Simulation summary

| Crystal | Symmetry | System | Method | Remark | Result |
|---|---|---|---|---|---|
| amorphous InGaZnO4 (a-InGaZnO4) | - | In atom (bonded to 6 O at 2.14 to 2.38 Å), non-defective cell, melt-quench realization 6 | LAK on r2SCAN geometries | such values missed their lab check, which had only other elements; a learned potential made the glass | ¹¹⁵In quadrupolar coupling constant C_Q -202 MHz |
| near-interface Si dangling bond (three Si–O back bonds) in polar-face 4H-SiC/SiO2 after H addition | - | 4.6 Å into the amorphous SiO2 from interface 1, the Si face (0001) of 4H-SiC against SiO2 | HSE06 hybrid DFT | one site in one model; a lower structure may be missing; this method missed its lab check | defect passivation energy (products minus reactants) for a molecular H2 reservoir, with EF midway between the VBM and CBM of 4H-SiC -1.48 eV |
| C2H3 + H⁺ + 2e⁻ channel in the electron ionization of gas-phase C2H4 | - | parent molecule: ethylene | ωB97M-V//ωB97X-D3(BJ) | - | minimum energy thermochemically required for the reaction at 0 K 18.15 eV |
| clean Rh(111) | - | surface Rh atom (bonded to H and 9 Rh; level with the adsorbate-free surface's top heavy atom; one of 2 alike) beside reacted SiH2I2 (split into SiH (on Rh), H (on Rh) and 2 × I (on Rh)), at a coverage of 1.01/nm² | PBEsol ΔSCF on r2SCAN+rVV10 geometries | its lab check passed, but had no case like this; other products may be lower | Rh 3d5/2 core-electron binding energy (CEBE) from EF on a scale anchored to one measured line 306.73 eV; ΔEB(Rh 3d5/2) relative to the substrate line -0.49 eV |
| step in which adsorbed MoO(CH3)Cl2 and adsorbed H react to give adsorbed MoOCl2 and adsorbed CH4 on Mo(110) | - | - | r2SCAN+rVV10//rev-vdW-DF2 | the same calculation in rev-vdW-DF2 missed its lab check; a bond is so stretched that an adsorbate may be little more than its pieces; a lower path, on which other bonds change too, may exist; the barrier may be far too high, as the path may not begin at the reactant's lowest pose; further bonds break past the saddle | activation barrier with respect to the separately adsorbed reactants 1.66 eV |
| hydroxylated m-HfO2(-111) surface (OH coverage: 2.3 nm⁻² terminal, 2.3 nm⁻² bridging) | - | band of the Zn-C stretch of CH2 bonded to C and Zn (one mode per cell) at the reacting site after the step O-H* + ZnEt2 → O-ZnEt* + C2H6, 1.3 nm² supercell | DFT (PBEsol) | the product may have lower forms | average length of the stretching bonds 1.932 Å |
| clean NiAl(110) | - | Cl atom (bonded to Si; one of 2 alike) of intact adsorbed SiH2Cl2, at a coverage of 1.08/nm² | RPBE ΔSCF on r2SCAN+rVV10 geometries | its lab check passed, but had no case like this; partly dissociated, with a bond stretched by over 18% | Cl 2p3/2 core-electron binding energy (CEBE) from EF on a scale anchored to one measured line 199.20 eV |
| 6-atom Ru cluster on α-cristobalite SiO2(101) at 4.9 F nm⁻² | - | lowest-energy 3D or upright configuration | r2SCAN+rVV10 | - | smallest Ru-Ru separation within the cluster 2.21 Å; minimum distance to surface O atoms 2.11 Å; Bader net charge on the supported cluster (positive = electron-deficient) 0.47 e; Hirshfeld net spin population N↑ − N↓ of the cluster 3.9 μ_B; metal–support adhesion energy of the whole cluster, with the free cluster held in its adsorbed shape (positive if bound) 1.90 eV |
| amorphous Al2O3 with 7.2 OH per nm² | - | reaction C3H7Cl2OSi* + H* → C3H8Cl2OSi at a full inhibitor layer of trichloro(propyl)silane (bound by Si(nPr)Cl3 + H* → SiC3H7Cl2* + HCl; 2.7 per nm²), 1.11 nm² cell | transition-state theory on HSE06-D3(BJ)//r2SCAN+rVV10 | r2SCAN+rVV10 missed its lab check on layers' densities and losses; one patch of a glass that a learned potential made; the loss may only thin the layer; the slab has a lower form | log10 of the net rate per site in s⁻¹ at 150 °C, for this reaction in the absence of competing ones -3.0; log10 of the net rate per site in s⁻¹ at 250 °C, for this reaction in the absence of competing ones 1.1; log10 of the net rate per site in s⁻¹ at 350 °C, for this reaction in the absence of competing ones 3.9; log10 of the net rate per site in s⁻¹ at 450 °C, for this reaction in the absence of competing ones 5.8 |
| single Co adatom on 1 ML pseudomorphic Co/Cu(100) | - | - | RPBE | not checked against measurements; the added element's arrangement is assumed | hopping diffusion barrier E_hop along the lowest-barrier direction 0.698 eV; activation energy for adatom exchange with a surface atom 0.490 eV |
| CoSi2 | Fm-3m | Ge on Si's site | r2SCAN meta-GGA | - | relaxation volume in a 192-site supercell 2.9 Å³; d_min(defect–Co) 2.34 Å; net atomic charge of the Ge defect atom from Bader analysis 0.20 e |
| solid Ru(C5F5)(C5H5) (C5F5 has SMILES Fc1c(F)c(F)[c-](F)c1F) | - | molecular solid in P21/m, primitive cell of 2 formula units, assumed to pack like the corresponding iron compound | rev-vdW-DF2 | - | mean Ru–C bond distance 2.175 Å; shortest intermolecular d(C···C) 3.29 Å; shortest intermolecular F···H distance 2.52 Å; shortest intermolecular F···C distance 3.11 Å; shortest intermolecular Ru···F distance 3.93 Å |